First-principles data

At the LDA level, HfZrN₂ (space group P6̄m2, No. 187) shows a density of electronic states g(E) within roughly 0.4 eV on either side of the Fermi level of 0.247 states/eV per atom. At the PBEsol level, Mn substituting for V (site 6 of 6) in MgV2O4 (space group P3m1) (1 in 12) shows a density of electronic states g(E) within roughly 0.4 eV on either side of the Fermi level of 0.592 states/eV per atom, a spin polarization near the Fermi level of 72.16 %, a net magnetic moment of the simulation cell (spin only) of 25.08 Bohr magnetons and a largest local spin magnetic moment μ_spin of 3.925 Bohr magnetons.